Crystal, Symmetry, Case, Functional, Remark, Substitution energy [eV]
Zr3Ta3Mo2Si4, Amm2, "Mn substituting for Mo (next to 1 Mo, 4 Si, 6 Ta and 4 Zr), 1 in 4", PBEsol, -, 0.85
ScAl2N3, "P-3m1, no. 164", "point defect S_N (next to 1 Al and 4 Sc), 1 in 18", PW91, doubtful: it includes the strain energy of another functional's geometry, 3.40
Li2CdPb, "Fm-3m, no. 225", "point defect Au_Cd, 1 in 8", PBEsol, doubtful, -0.22
gamma-nickel, -, "point defect Au_Ni, 1 in 27", PET-OMat-S (machine-learned potential), -, 0.64
Cd3ZnSe3Te, "P3m1, no. 156", "point defect Bi_Te, 1 in 4", revPBE, doubtful: it includes the strain energy of another functional's geometry, 1.96
C11b Hf2Cu, -, "point defect Zr_Hf, 1 in 18", r2SCAN, doubtful: it includes the strain energy of another functional's geometry, 0.03
WMoO2S2, P-6m2, "Sb substituting for Mo, under -1% of biaxial strain in the (0001) plane (on the ordered crystal's own axes), 1 in 4", LDA, doubtful: it includes the strain energy of another functional's geometry, 4.80
YSc4InN6, "Cm, no. 8", "point defect Ti_Sc (site 3 of 4), 1 in 8", PET-OMat-S (machine-learned potential), -, 0.81
Sc2InN3, P-3m1, "Mg substituting for In, 1 in 8", SCAN, doubtful: it includes the strain energy of another functional's geometry, -1.35
beta-silicon nitride, "P63/m, no. 176", "point defect Ga_Si, 1 in 12", PET-OMat-S (machine-learned potential), -, 3.08
Zr3Si3N8, R3, "Ge substituting for Si, 1 in 6", SevenNet-0 (machine-learned potential), -, 1.78
Ta3Ge5Si, "C2, no. 5", "point defect Hf_Ta (next to 7 Ge and 3 Si), 1 in 9", rVV10, doubtful: it includes the strain energy of another functional's geometry, -0.73
Si3CGe2, "P3m1, no. 156", "point defect P_C, under +2.25% of biaxial strain in the (0001) plane (on the ordered crystal's own axes), 1 in 4", PET-OMAD-S (machine-learned potential), -, -2.41
Co2AlSi2, "P-3m1, no. 164", "point defect Fe_Al, 1 in 6", PET-OMat-S (machine-learned potential), -, 0.97
LiInO2 (lithium indium oxide), "R-3m, no. 166", "point defect As_O, 1 in 14", PBEsol, -, 5.70
Al4As3P, "P-43m, no. 215", "point defect Pb_Al, 1 in 16", PBEsol, doubtful: it includes the strain energy of another functional's geometry, 2.12
GaAlO3, "R3, no. 146", "point defect Cl_O (site 2 of 2), 1 in 24", RPBE, doubtful: it includes the strain energy of another functional's geometry, 5.14
Li3N (lithium nitride), "P6/mmm, no. 191", "point defect C_N, under +1% of biaxial strain in the (0001) plane, 1 in 8", LDA, doubtful: it includes the strain energy of another functional's geometry, 4.86
Zr3CN, R3c, "S substituting for C, 1 in 6", SevenNet-l3i5 (machine-learned potential), -, -0.97
ScSbTe3, -, "point defect Zn_Sc in a sheet, 1 in 4", PBE, doubtful: it includes the strain energy of another functional's geometry, 2.83
Mg2AlN2I, "I-4m2, no. 119", "point defect Ga_Mg (4-fold site), 1 in 10", r2SCAN, -, 2.70
Ga2Al2N3P, P3m1, "Si substituting for P, 1 in 4", PBEsol, -, 1.37
RuNiSi4, P4/mmm, "Pd substituting for Ru, 1 in 4", vdW-DF-cx, doubtful: it includes the strain energy of another functional's geometry, 0.02
TaNbRu6, "P4/mmm, no. 123", "point defect Ag_Ru (next to 8 Ru and 4 Ta), 1 in 24", PET-OMat-S (machine-learned potential), -, 0.87
BaFe2Al9, P6/mmm, "Ga substituting for Fe, 1 in 4", r2SCAN, doubtful: it includes the strain energy of another functional's geometry, 1.14
wurtzite gallium nitride, "P63mc, no. 186", "point defect Fe_Ga, 1 in 24", PBEsol, -, 2.24
WNb2, "P-3m1, no. 164", "point defect Ta_W, under +1% of biaxial strain in the (0001) plane ({111} on the underlying cubic axes), 1 in 9", r2SCAN+rVV10, -, 0.05
SnSi3Ge4, "P1, no. 1", "point defect Bi_Ge (site 1 of 4), 1 in 16", PET-OMAD-S (machine-learned potential), -, 1.10
KBi2, Fd-3m, "Ge substituting for Bi, 1 in 16", LDA, "doubtful: the k-mesh, or the interpolation on it, may be too coarse", 0.88
Ge3Si3N8, "Cc, no. 9", "point defect Al_Ge (site 1 of 3), 1 in 6", PET-OMat-S (machine-learned potential), -, -1.76
Ca3PCl3, Pm-3m, "C substituting for P, 1 in 4", MACE-MPA-0 (machine-learned potential), -, 3.93
SnSi5C6, "R3, no. 146", "point defect N_C (site 4 of 4), 1 in 12", PBE+D3, doubtful: it includes the strain energy of another functional's geometry, 0.66